Simulation summary

rhombohedral W$_{2}$Ca$_{6}$N$_{6}$O (R-3, #148), at a pressure of 9 GPa by r²SCAN -> volume 14.9 Å³ per atom
Mg2SnS4 (I-42m) by GGA-PBEsol -> hole mass (harmonic mean over directions) 0.694 m_e, shear modulus (Hill average) 11.87 GPa, Young's modulus (Hill average) 31.17 GPa, elastic constant C11 36.43 GPa, elastic constant C12 18.65 GPa
rhombohedral AlLuO$_{3}$ (aluminum lutetium oxide) (R-3c, #167) by SevenNet-l3i5+D3(BJ) (machine-learned potential) -> formation energy -3.21 eV per atom
triclinic C$_{7}$H$_{5}$NO$_{5}$ (P-1, #2) by N12 -> hole mass (harmonic mean over directions) 3.565 m_e
Sr2Ni3 (P-3m1) by SevenNet-l3i5 (machine-learned potential) -> bulk modulus 57 GPa
orthorhombic AgCd$_{2}$GaO$_{4}$ (silver cadmium gallium oxide) (Aem2, #39) by BLYP (remark: doubtful: it includes the strain energy of another functional's geometry) -> formation energy -1.09 eV per atom
tetragonal Sc-Pt-Ag compound ScPt$_{2}$Ag (P4/mmm, #123) by WC -> volume 16.0 Å³ per atom
Pd2CuIn (P4/mmm) by HSE -> density of states within about 0.2 eV of the Fermi level 0.167 states/eV per atom, mean Fermi velocity 6.916 10⁵ m/s
Tl2Rb2TeSe (C2/c), on the lattice of Cs2Rb2TeSe by GGA-PBEsol -> calculated band gap 0.77 eV
rhombohedral Au$_{5}$Ge (gold germanide) (R32, #155) by MACE-MPA-0 (machine-learned potential) (remark: without LO-TO splitting) -> highest zone-center phonon frequency 124 cm⁻¹
FeMoS4Cl (P4/nmm) by r²SCAN+rVV10 -> largest spin moment on one atom 3.622 μB
monoclinic Au-Ag-In compound Au$_{8}$AgIn$_{2}$ (C2/m, #12) by PET-OMAD-S (machine-learned potential) -> shear modulus (Hill average) 16.01 GPa, Young's modulus (Hill average) 46.12 GPa, Poisson's ratio (Hill average) 0.440, longitudinal speed of sound in a polycrystal 3.025 km/s, transverse speed of sound in a polycrystal 0.990 km/s, elastic Debye temperature 128.8 K
tetragonal Hf-Ti-Pt-In compound HfTiPt$_{9}$In (I4/mmm, #139), at a pressure of 2 GPa by r²SCAN -> change in volume -0.808 %
Cu7Cd (Fm-3m), on the lattice of Cu7In by GGA-PBEsol -> density of states within about 0.2 eV of the Fermi level 0.314 states/eV per atom
monoclinic C$_{2}$H$_{7}$NS (Cc, #9), at a pressure of 4.5 GPa by HSE06+D3 (remark: doubtful: two programs disagree under rVV10) -> mean electron effective mass 1.16 electron masses
monoclinic Co-Cu-In compound Co$_{2}$CuIn$_{4}$ (C2/m, #12), at the lattice parameters of Co$_{2}$CuAl$_{4}$ by HSE12s -> net magnetic moment 0.44 μB per atom